transition-state theory on r2SCAN+rVV10 run on a-SiCN:H (39 at.% H, Si36N22C28H54), reaction Si-C + H2O → Si-OH + H-C of one molecule with one Si-C bond, one bond chosen as representative, 1.9 Å long, coordination 1 N + 3 C at the attacked Si and 1 H + 3 Si at the leaving C, angles to the bond at that C 104°, 110°, 121° (remark: not checked against measurements; the glass is a bond-switching model; no tunnelling or back reaction) finished: log10 of the prefactor in s⁻¹ (including the zero-point term, 900 °C) = 12.9
transition-state theory on r2SCAN+rVV10 run on p-OSG (SiCOH) with 2 CH3 per 3 Si (cell composition Si27C18O45H54), reaction Si-CH3 + H2O → Si-OH + CH4 of one molecule with one Si-CH3 bond, one bond chosen as representative, 1.84 Å long, coordination 3 O + 1 C at the attacked Si and 3 H + 1 Si at the leaving C, angles to the bond at that C 111°, 111°, 112° (remark: not checked against measurements; the glass is a bond-switching model; no tunnelling or back reaction) finished: log10 of the prefactor in s⁻¹ (including the zero-point term, 900 °C) = 12.4
transition-state theory on r2SCAN+rVV10 run on SiBCN glass (H atomic fraction 8%, model stoichiometry Si28B24N54C8H10), reaction Si-N + H2 → Si-H + H-N of one molecule with one Si-N bond, at one representative 1.77 Å Si–N bond, attacked Si coordinated by 4 N, leaving N by 1 B and 2 Si at 110° and 130° to that bond (remark: not checked against measurements; the glass is a bond-switching model; the highest of 2 saddles; the attacked bond doesn't fully break; no tunnelling or back reaction) finished: log10 of the prefactor in s⁻¹ (including the zero-point term, 25 °C) = 7.6, log10 of the prefactor in s⁻¹ (including the zero-point term, 400 °C) = 9.0, log10 of the prefactor in s⁻¹ (including the zero-point term, 900 °C) = 9.2
transition-state theory on r2SCAN+rVV10 run on phosphosilicate glass with one P to eight Si (modelled as Si32P4O74), reaction P=O + H2O → P(OH)-OH of one molecule with one P=O bond, at one 1.45 Å bond picked as typical, with the attacked P bonded to O at 1.45, O at 1.57, O at 1.57 and O at 1.58 Å, and the double bond's O to 1 P (remark: not checked against measurements; the glass is a bond-switching model; no tunnelling or back reaction) finished: log10 of the prefactor in s⁻¹ (including the zero-point term, 900 °C) = 12.7
transition-state theory on r2SCAN+rVV10 run on SiO2 with an amorphous structure, reaction Si-O + HF → Si-F + H-O of one molecule with one Si-O bond, one bond chosen for product stability, 1.65 Å long, coordination 4 O at the attacked Si and 2 Si at the leaving O, angle at that O 157° (remark: not checked against measurements; a learned potential made the glass; no tunnelling or back reaction) finished: log10 of the prefactor in s⁻¹ (including the zero-point term, 900 °C) = 12.4
transition-state theory on r2SCAN+rVV10 run on Si30B8O72 glass (a borosilicate with cation ratio B:Si = 4:15), reaction B-O + NH3 → B-NH2 + H-O of one molecule with one B-O bond, for one 1.37 Å B–O bond chosen for a low-energy transition state, attacked B bonded to 3 O, leaving O bonded to 1 B and 1 Si with a bond angle of 124° (remark: not checked against measurements; the glass is a bond-switching model; no tunnelling or back reaction) finished: log10 of the prefactor in s⁻¹ (including the zero-point term, 900 °C) = 13.4
transition-state theory on r2SCAN+rVV10 run on amorphous TiO2, reaction Ti-O + H2 → Ti-H + H-O of one molecule with one Ti-O bond, at one 1.92 Å bond picked as typical, with the attacked Ti bonded to 6 O, and the leaving O to 3 Ti at angles of 102° and 160° to the bond (remark: not checked against measurements; a learned potential made the glass; reducing the cations instead may be far more favourable; the attacked bond doesn't fully break; no tunnelling or back reaction) finished: log10 of the prefactor in s⁻¹ (including the zero-point term, 25 °C) = 12.5, log10 of the prefactor in s⁻¹ (including the zero-point term, 400 °C) = 12.3, log10 of the prefactor in s⁻¹ (including the zero-point term, 900 °C) = 12.1
transition-state theory on r2SCAN+rVV10 run on amorphous carbon hydrogenated to 36 at.% H (model composition C96H54), reaction C=C + HF → C(F)-CH of one molecule with one C=C bond, at one 1.37 Å bond picked for a low product, with the attacked C bonded to 1 H and 2 C, and the double bond's other C to 3 C at angles of 108° and 127° to the bond (remark: not checked against measurements; the glass is a bond-switching model; no tunnelling or back reaction) finished: log10 of the prefactor in s⁻¹ (including the zero-point term, 25 °C) = 13.8, log10 of the rate constant in s⁻¹ (once the molecule is beside the bond, 400 °C) = -5.7, log10 of the rate per bond in s⁻¹ (in equilibrium with the gas at 1 bar, 400 °C) = -8.9, log10 of the prefactor in s⁻¹ (including the zero-point term, 400 °C) = 12.7, log10 of the rate constant in s⁻¹ (once the molecule is beside the bond, 900 °C) = 1.8, log10 of the rate per bond in s⁻¹ (in equilibrium with the gas at 1 bar, 900 °C) = -2.5
transition-state theory on r2SCAN+rVV10 run on amorphous silicon oxycarbide with 9% C and no H (modelled as Si42C10O64), reaction Si-O + HCl → Si-Cl + H-O of one molecule with one Si-O bond, at one 1.63 Å bond picked as typical, with the attacked Si bonded to 4 O, and the leaving O to 2 Si at an angle of 134° to the bond (remark: not checked against measurements; the glass is a bond-switching model; rough, as the saddle's unstable mode wasn't resolved; the attacked bond doesn't fully break; no tunnelling or back reaction) finished: log10 of the prefactor in s⁻¹ (including the zero-point term, 900 °C) = 12.5
transition-state theory on r2SCAN+rVV10 run on InGaZnO4 with an amorphous structure, reaction Ga-O + H2 → Ga-H + H-O of one molecule with one Ga-O bond, at one 2.11 Å bond picked as typical, with the attacked Ga bonded to 5 O, and the leaving O to 1 Zn, 2 In and 1 Ga at angles of 98°, 110° and 139° to the bond (remark: not checked against measurements; a learned potential made the glass; other bonds change too; reducing the cations instead may be far more favourable; no tunnelling or back reaction) finished: log10 of the prefactor in s⁻¹ (including the zero-point term, 25 °C) = 11.1, log10 of the prefactor in s⁻¹ (including the zero-point term, 400 °C) = 11.6, log10 of the prefactor in s⁻¹ (including the zero-point term, 900 °C) = 11.7
transition-state theory on r2SCAN+rVV10 run on hydrogenated a-SiC containing 42 atom % H (Si40C44H60 supercell), reaction Si-CH3 + H2O → Si-OH + CH4 of one molecule with one Si-CH3 bond, at one 1.88 Å bond picked for a low transition state, with the attacked Si bonded to 2 C and 2 Si, and the leaving C to 3 H and 1 Si at angles of 108°, 109° and 114° to the bond (remark: not checked against measurements; the glass is a bond-switching model; no tunnelling or back reaction) finished: log10 of the prefactor in s⁻¹ (including the zero-point term, 900 °C) = 11.5
transition-state theory on r2SCAN+rVV10 run on amorphous fluorinated silicon oxide (SiOF) with 7 at.% fluorine (simulation cell Si36F8O68), reaction Si-F + HBr → Si-Br + HF of one molecule with one Si-F bond, single representative bond, r = 1.58 Å, attacked Si: r(Si-F) = 1.58 Å, r(Si-O) = 1.60/1.60/1.63 Å, leaving F: bound to 1 Si (remark: not checked against measurements; the glass is a bond-switching model; no tunnelling or back reaction) finished: log10 of the prefactor in s⁻¹ (including the zero-point term, 25 °C) = 12.5, log10 of the rate constant in s⁻¹ (once the molecule is beside the bond, 400 °C) = -1.2, log10 of the rate per bond in s⁻¹ (in equilibrium with the gas at 1 bar, 400 °C) = -7.1, log10 of the prefactor in s⁻¹ (including the zero-point term, 400 °C) = 12.0, log10 of the rate constant in s⁻¹ (once the molecule is beside the bond, 900 °C) = 4.3, log10 of the rate per bond in s⁻¹ (in equilibrium with the gas at 1 bar, 900 °C) = -1.7
transition-state theory on r2SCAN+rVV10 run on amorphous Si4O5N2, reaction Si-O + NH3 → Si-NH2 + H-O of one molecule with one Si-O bond, at one 1.61 Å bond picked as typical, with the attacked Si bonded to 3 O and 1 N, and the leaving O to 2 Si at an angle of 149° to the bond (remark: not checked against measurements; a learned potential made the glass; no tunnelling or back reaction) finished: log10 of the prefactor in s⁻¹ (including the zero-point term, 900 °C) = 13.2
transition-state theory on r2SCAN+rVV10 run on organosilicate glass (SiCOH) with one methyl group to each Si (modelled as Si22C22O33H66), reaction Si-O + NH3 → Si-NH2 + H-O of one molecule with one Si-O bond, at one 1.62 Å bond picked as typical, with the attacked Si bonded to 3 O and 1 C, and the leaving O to 2 Si at an angle of 150° to the bond (remark: not checked against measurements; the glass is a bond-switching model; no tunnelling or back reaction) finished: log10 of the prefactor in s⁻¹ (including the zero-point term, 25 °C) = 12.2, log10 of the rate constant in s⁻¹ (once the molecule is beside the bond, 400 °C) = -0.9, log10 of the rate per bond in s⁻¹ (in equilibrium with the gas at 1 bar, 400 °C) = -6.1, log10 of the prefactor in s⁻¹ (including the zero-point term, 400 °C) = 11.7, log10 of the rate constant in s⁻¹ (once the molecule is beside the bond, 900 °C) = 4.3, log10 of the rate per bond in s⁻¹ (in equilibrium with the gas at 1 bar, 900 °C) = -1.1
transition-state theory on r2SCAN+rVV10 run on a-SiO2 with OH:Si = 1:6 (Si36O75H6 cell), reaction Si-O + H2O → Si-OH + H-O of one molecule with one Si-O bond, one bond chosen as representative, 1.61 Å long, coordination 4 O at the attacked Si and 2 Si at the leaving O, angle at that O 171° (remark: not checked against measurements; the glass is a bond-switching model; rough, as the saddle's unstable mode wasn't resolved; no tunnelling or back reaction) finished: log10 of the prefactor in s⁻¹ (including the zero-point term, 900 °C) = 12.4
transition-state theory on r2SCAN+rVV10 run on silicon-rich a-SiN:H ([H] = 13 at.%, cell composition Si52N56H16), reaction Si-H + HF → Si-F + H2 of one molecule with one Si-H bond, at one 1.48 Å bond picked as typical, with the attacked Si bonded to 1 H, 2 N and 1 Si, and the leaving H to 1 Si (remark: not checked against measurements; the glass is a bond-switching model; no tunnelling or back reaction) finished: log10 of the prefactor in s⁻¹ (including the zero-point term, 900 °C) = 13.0
transition-state theory on r2SCAN+rVV10 run on Si44N62H26 supercell representing amorphous SiN:H with 20 at% H, reaction Si-N + HF → Si-F + H-N of one molecule with one Si-N bond, at one representative 1.76 Å Si–N bond, attacked Si coordinated by 4 N, leaving N by 1 H and 2 Si at 103° and 121° to that bond (remark: not checked against measurements; the glass is a bond-switching model; the attacked bond doesn't fully break; no tunnelling or back reaction) finished: log10 of the prefactor in s⁻¹ (including the zero-point term, 25 °C) = 12.8, log10 of the rate constant in s⁻¹ (once the molecule is beside the bond, 400 °C) = 6.7, log10 of the rate per bond in s⁻¹ (in equilibrium with the gas at 1 bar, 400 °C) = 0.2, log10 of the prefactor in s⁻¹ (including the zero-point term, 400 °C) = 12.6, log10 of the rate constant in s⁻¹ (once the molecule is beside the bond, 900 °C) = 9.2, log10 of the rate per bond in s⁻¹ (in equilibrium with the gas at 1 bar, 900 °C) = 2.3
transition-state theory on r2SCAN+rVV10 run on organosilicate glass (SiCOH) with 25% of the bridging O atoms replaced by CH2 (Si32C16O48H32 supercell), reaction Si-O + HF → Si-F + H-O of one molecule with one Si-O bond, one bond chosen as representative, 1.62 Å long, coordination 4 O at the attacked Si and 2 Si at the leaving O, angle at that O 144° (remark: not checked against measurements; the glass is a bond-switching model; no tunnelling or back reaction) finished: log10 of the prefactor in s⁻¹ (including the zero-point term, 25 °C) = 12.4, log10 of the rate constant in s⁻¹ (once the molecule is beside the bond, 400 °C) = 1.2, log10 of the rate per bond in s⁻¹ (in equilibrium with the gas at 1 bar, 400 °C) = -1.8, log10 of the prefactor in s⁻¹ (including the zero-point term, 400 °C) = 11.9, log10 of the rate constant in s⁻¹ (once the molecule is beside the bond, 900 °C) = 5.6, log10 of the rate per bond in s⁻¹ (in equilibrium with the gas at 1 bar, 900 °C) = 1.3
transition-state theory on r2SCAN+rVV10 run on organosilicate glass (SiCOH) with one methyl group to three Si (modelled as Si30C10O55H30), reaction Si-O + HF → Si-F + H-O of one molecule with one Si-O bond, at one 1.64 Å bond picked for a low transition state, with the attacked Si bonded to 3 O and 1 C, and the leaving O to 2 Si at an angle of 124° to the bond (remark: not checked against measurements; the glass is a bond-switching model; no tunnelling or back reaction) finished: log10 of the prefactor in s⁻¹ (including the zero-point term, 25 °C) = 13.1, log10 of the rate constant in s⁻¹ (once the molecule is beside the bond, 400 °C) = 5.4, log10 of the rate per bond in s⁻¹ (in equilibrium with the gas at 1 bar, 400 °C) = 1.6, log10 of the prefactor in s⁻¹ (including the zero-point term, 400 °C) = 12.4, log10 of the rate constant in s⁻¹ (once the molecule is beside the bond, 900 °C) = 8.1, log10 of the rate per bond in s⁻¹ (in equilibrium with the gas at 1 bar, 900 °C) = 3.3
transition-state theory on r2SCAN+rVV10 run on hydrogenated amorphous silicon carbonitride (SiCN:H) with 21% H (modelled as Si46N32C26H28), reaction Si-N + NH3 → Si-NH2 + H-N of one molecule with one Si-N bond, at one 1.86 Å bond picked as typical, with the attacked Si bonded to 2 N and 2 C, and the leaving N to 3 Si at angles of 117° and 128° to the bond (remark: not checked against measurements; the glass is a bond-switching model; other bonds change too; a higher saddle may lie on the way; no tunnelling or back reaction) finished: log10 of the prefactor in s⁻¹ (including the zero-point term, 25 °C) = 11.8, log10 of the prefactor in s⁻¹ (including the zero-point term, 400 °C) = 11.6, log10 of the prefactor in s⁻¹ (including the zero-point term, 900 °C) = 11.5
transition-state theory on r2SCAN+rVV10 run on amorphous SiOCN with 11% H (modelled as Si40O40N18C10H14), reaction Si-N + HF → Si-F + H-N of one molecule with one Si-N bond, at one 1.73 Å bond picked for a low transition state, with the attacked Si bonded to 2 O, 1 N and 1 C, and the leaving N to 3 Si at angles of 107° and 135° to the bond (remark: not checked against measurements; the glass is a bond-switching model; the highest of 2 saddles; rough, as the saddle's unstable mode wasn't resolved; the attacked bond doesn't fully break; no tunnelling or back reaction) finished: log10 of the prefactor in s⁻¹ (including the zero-point term, 25 °C) = 11.2, log10 of the rate constant in s⁻¹ (once the molecule is beside the bond, 400 °C) = 6.6, log10 of the rate per bond in s⁻¹ (in equilibrium with the gas at 1 bar, 400 °C) = 4.2, log10 of the prefactor in s⁻¹ (including the zero-point term, 400 °C) = 11.6, log10 of the rate constant in s⁻¹ (once the molecule is beside the bond, 900 °C) = 8.8, log10 of the rate per bond in s⁻¹ (in equilibrium with the gas at 1 bar, 900 °C) = 4.6
transition-state theory on r2SCAN+rVV10 run on amorphous SiOₓ with x = 1.5 (modelled as Si44O66), reaction Si-O + H2O → Si-OH + H-O of one molecule with one Si-O bond, at one 1.65 Å bond picked for a low transition state, with the attacked Si bonded to 3 O and 1 Si, and the leaving O to 2 Si at an angle of 121° to the bond (remark: not checked against measurements; the glass is a bond-switching model; the highest of 2 saddles; no tunnelling or back reaction) finished: log10 of the prefactor in s⁻¹ (including the zero-point term, 900 °C) = 12.6
transition-state theory on r2SCAN+rVV10 run on SrTiO3 with an amorphous structure, reaction Sr-O + H2O → Sr-OH + H-O of one molecule with one Sr-O bond, single typical site, bond length 2.59 Å, first shell of target Sr: 7 O, of leaving O: 1 Ti and 3 Sr, angles to the bond at O: 89°, 97°, 110° (remark: not checked against measurements; a learned potential made the glass; other bonds change too; the attacked bond doesn't fully break; no tunnelling or back reaction) finished: log10 of the prefactor in s⁻¹ (including the zero-point term, 25 °C) = 15.3, log10 of the prefactor in s⁻¹ (including the zero-point term, 400 °C) = 14.4, log10 of the prefactor in s⁻¹ (including the zero-point term, 900 °C) = 14.2
transition-state theory on r2SCAN+rVV10 run on Zr2Al2O7 with an amorphous structure, reaction Zr-O + H2O → Zr-OH + H-O of one molecule with one Zr-O bond, one representative bond, d(Zr–O) = 2.06 Å, forming ∠Zr–O–Zr = 111° and 121°, attacked Zr bound to 8 O, leaving O to 3 Zr (remark: not checked against measurements; a learned potential made the glass; other bonds change too; the highest of 2 saddles; includes the molecule's move from another atom, where it may react more easily; rough, as the saddle's unstable mode wasn't resolved; the attacked bond doesn't fully break; a higher saddle may lie on the way; no tunnelling or back reaction) finished: log10 of the prefactor in s⁻¹ (including the zero-point term, 25 °C) = 13.3, log10 of the prefactor in s⁻¹ (including the zero-point term, 400 °C) = 13.5, log10 of the prefactor in s⁻¹ (including the zero-point term, 900 °C) = 13.7
transition-state theory on r2SCAN+rVV10 run on La2Si2O7 with an amorphous structure, reaction Si-O + H2O → Si-OH + H-O of one molecule with one Si-O bond, one bond selected for low product energy, r = 1.62 Å, CN(attacked Si) = 4 O, CN(leaving O) = 1 Si + 2 La, angles to the bond at the leaving atom 100° and 145° (remark: not checked against measurements; a learned potential made the glass; other bonds change too; includes the molecule's move from another atom, where it may react more easily; a higher saddle may lie on the way; no tunnelling or back reaction) finished: log10 of the prefactor in s⁻¹ (including the zero-point term, 25 °C) = 12.7, log10 of the prefactor in s⁻¹ (including the zero-point term, 400 °C) = 12.6, log10 of the prefactor in s⁻¹ (including the zero-point term, 900 °C) = 12.6
transition-state theory on r2SCAN+rVV10 run on BPSG dielectric containing three boron and two phosphorus atoms per 14 silicon atoms (represented by Si28B6P4O75), reaction P-O + H2 → P-H + H-O of one molecule with one P-O bond, one typical site, d(P–O) = 1.57 Å, ∠P–O–Si = 128°, attacked P coordination 4 O, leaving O coordination 1 P + 1 Si (remark: not checked against measurements; the glass is a bond-switching model; the highest of 2 saddles; the H passes by way of another atom; a higher saddle may lie on the way; no tunnelling or back reaction) finished: log10 of the prefactor in s⁻¹ (including the zero-point term, 900 °C) = 10.4
transition-state theory on r2SCAN+rVV10 run on Si2N2O with an amorphous structure, reaction Si-O + HBr → Si-Br + H-O of one molecule with one Si-O bond, attack on Si bonded to 2 O and 2 N, cleaving one 1.62 Å bond to O that bridges 2 Si at 120°, site chosen for low TS energy (remark: not checked against measurements; a learned potential made the glass; rough, as the saddle's unstable mode wasn't resolved; the attacked bond doesn't fully break; a higher saddle may lie on the way; no tunnelling or back reaction) finished: log10 of the prefactor in s⁻¹ (including the zero-point term, 900 °C) = 12.2
transition-state theory on r2SCAN+rVV10 run on HfO2 with an amorphous structure, reaction Hf-O + H2 → Hf-H + H-O of one molecule with one Hf-O bond, one representative bond, d(Hf–O) = 2.2 Å, forming ∠Hf–O–Hf = 103° and 144°, attacked Hf bound to 8 O, leaving O to 3 Hf (remark: not checked against measurements; a learned potential made the glass; other bonds change too; includes the molecule's move from another atom, where it may react more easily; rough, as the saddle's unstable mode wasn't resolved; the attacked bond doesn't fully break; a higher saddle may lie on the way; no tunnelling or back reaction) finished: log10 of the prefactor in s⁻¹ (including the zero-point term, 25 °C) = 12.1, log10 of the prefactor in s⁻¹ (including the zero-point term, 400 °C) = 11.9, log10 of the prefactor in s⁻¹ (including the zero-point term, 900 °C) = 11.7
transition-state theory on r2SCAN+rVV10 run on Al2O3 with an amorphous structure, reaction Al-O + H2 → Al-H + H-O of one molecule with one Al-O bond, one representative bond, d(Al–O) = 1.78 Å, forming ∠Al–O–Al = 129° and 136°, attacked Al bound to 5 O, leaving O to 3 Al (remark: not checked against measurements; a learned potential made the glass; other bonds change too; rough, as the saddle's unstable mode wasn't resolved; the attacked bond doesn't fully break; a higher saddle may lie on the way; no tunnelling or back reaction) finished: log10 of the prefactor in s⁻¹ (including the zero-point term, 25 °C) = 11.0, log10 of the prefactor in s⁻¹ (including the zero-point term, 400 °C) = 11.6, log10 of the prefactor in s⁻¹ (including the zero-point term, 900 °C) = 11.6
transition-state theory on r2SCAN+rVV10 run on GeO2 with an amorphous structure, reaction Ge-O + HF → Ge-F + H-O of one molecule with one Ge-O bond, at one 1.76 Å bond picked as typical, with the attacked Ge bonded to O at 1.74, O at 1.76, O at 1.76 and O at 1.77 Å, and the leaving O to 2 Ge at an angle of 126° to the bond (remark: not checked against measurements; a learned potential made the glass; the attacked bond doesn't fully break; no tunnelling or back reaction) finished: log10 of the prefactor in s⁻¹ (including the zero-point term, 25 °C) = 13.5, log10 of the rate constant in s⁻¹ (once the molecule is beside the bond, 400 °C) = 6.3, log10 of the rate per bond in s⁻¹ (in equilibrium with the gas at 1 bar, 400 °C) = 2.8, log10 of the prefactor in s⁻¹ (including the zero-point term, 400 °C) = 12.6, log10 of the rate constant in s⁻¹ (once the molecule is beside the bond, 900 °C) = 8.7, log10 of the rate per bond in s⁻¹ (in equilibrium with the gas at 1 bar, 900 °C) = 3.9
transition-state theory on r2SCAN+rVV10 run on Hf2Si2O5N2 with an amorphous structure, reaction Si-N + NH3 → Si-NH2 + H-N of one molecule with one Si-N bond, one site selected as typical, initial bond length 1.69 Å, attacked Si linked to 2 O and 2 N, leaving-group N to 3 Si at 120° and 151° to the bond being broken (remark: not checked against measurements; a learned potential made the glass; other bonds change too; includes the molecule's move from another atom, where it may react more easily; the attacked bond doesn't fully break; no tunnelling or back reaction) finished: log10 of the prefactor in s⁻¹ (including the zero-point term, 25 °C) = 13.5, log10 of the prefactor in s⁻¹ (including the zero-point term, 400 °C) = 12.7, log10 of the prefactor in s⁻¹ (including the zero-point term, 900 °C) = 12.5